DFT results

## HgZnSSe [Pm, No. 6], neutral V_S defect (next to 3 Hg and 1 Zn), 32-site supercell
DD-r2SCANH results
calculated widest gap near the Fermi level: 1.913 eV
calculated gap between filled and empty levels: 1.913 eV

## BaSrLa2CoTe2O12 [R3, No. 146]
r2SCAN results
transverse speed of sound in a polycrystal: 2.853 km/s
elastic Debye temperature: 398.7 K

## Mg3Zn4O7 [C2/m, No. 12], neutral Mg_Zn defect (site 1 of 2), 42-atom supercell, elemental reference states
PBEsol results
formation energy: -2.85 eV

## CsRbPdSe2 [Imm2, No. 44]
PET-OMAD-S (machine-learned potential) results
lowest optical phonon at the zone centre (negative if imaginary): 49.92 cm⁻¹

## Cs2Ca2H2Cl3F [Fmmm, No. 69]
HISS results
volume: 25.4 Å³/atom

## (110) TiV5 surface [C2/m, No. 12], 14.5 Å thick film
r2SCAN results
density of states within about 0.2 eV of the Fermi level: 1.360 states/eV per atom

## Ga2PBi [I-42d, No. 122]
PBEsol results
volume: 25.1 Å³/atom

## (10-10) NiIn6Bi2 surface [P-62m, No. 189], 20.6 Å thick film
HSE06 results
calculated band gap: 0.00 eV

## WAl5 [P6322, No. 182]
r2SCAN results
lattice constant a: 4.867 Å
lattice constant c: 8.836 Å

## Cd4Zn4S5Te3 [P3m1, No. 156]
r2SCAN results
lattice constant a: 4.168 Å
lattice constant c: 27.41 Å

## Hf2Zr2TiSe10 [Cm, No. 8], atomically thin sheet, 1 ML
PET-OMat-S (machine-learned potential) results
remark: doubtful: it includes the strain energy of another functional's geometry
formation energy: -1.29 eV/atom

## Ti3Ni4Ge2Si2 [Immm]
vdW-DF-cx results
remark: doubtful: it includes the strain energy of another functional's geometry
formation energy: -0.74 eV/atom